Simulation summary

With B2GP-PLYP-D3(BJ)//ωB97X-D3(BJ), we obtain for gaseous CuO (name: copper monoxide) (remark: this method's mean absolute error is over its lab check's limit) an adiabatic EA of 1.99 eV.